Simulation summary

Formula, Space group, Case, Method, Remark, Result
titanium niobium germanide (TiNbGe2), "Amm2, #38", "+1.5% equibiaxial strain in (100), other strain components zero", r²SCAN+SOC, doubtful: it includes the strain energy of another functional's geometry, energy relative to the unstrained cell -3.292 meV/atom
lithium copper manganese fluoride (LiCu3Mn2F12), "Cmmm, #65", -, PBE+U, -, volume 12.0 Å³ per atom
LaSb3O8, "Cm, #8", -, MACE-MPA-0 (machine-learned potential), -, volume 13.8 Å³ per atom
indium sodium oxide (In3Na5O4), "Pmm2, #25", -1% uniaxial deformation along [010], DFT-r2SCAN, -, longest distance from In to its first shell of neighbours 2.260 Å